First-principles data

[HSE12] GaBNAs (Pmc21), on the lattice of GaBNP: calculated minimum direct band gap = 1.203 eV
[HSE06] IrNaS2 (#164): calculated minimum direct band gap = 2.420 eV, hole eff. mass (directional harmonic avg.) = 0.936 m0
[vdW-DF-cx] Ca2GeO4 (#55), with the lattice vectors of Ca2SnO4: calculated minimum direct band gap = 2.229 eV
[LDA+SOC] GeSi5 (#156), under 1.5 GPa pressure: calculated minimum direct band gap = 1.339 eV
[PBEsol+D3] AlAsSiS (#156), with the lattice vectors of AlPSiS: calculated minimum direct band gap = 1.884 eV
[HSE06] Al2Ga2TeS3Se2 (#1): calculated minimum direct band gap = 2.861 eV
[rVV10] SnTe (#62), biaxial ε∥ = -1%, (100) plane (remark: doubtful: the gap is so narrow that the bands may be crossed or inverted): calculated minimum direct band gap = 0.458 eV; vs expt.: unstrained SnTe (rock-salt, Fm-3m): band gap 0.3 eV (0 K, direct)
[HSE12] Ti4Bi2O11 (#12), -1% [010] uniaxial strain: calculated minimum direct band gap = 4.495 eV